Computed values

Au2 Co3 Cu2 Sc2 in Fmm2, orthorhombic by PBEsol (remark: doubtful: the cell and its end members may not have kept one structure) → energy of mixing from Sc2Co3Cu4 and Sc2Co3Au4 in the Fmmm structure -37.42 meV/atom
Sc2Co3CuAu3 in Cm by PBEsol (remark: doubtful: the cell and its end members may not have kept one structure) → energy of mixing from Sc2Co3Cu4 and Sc2Co3Au4 in the Fmmm structure -15.36 meV/atom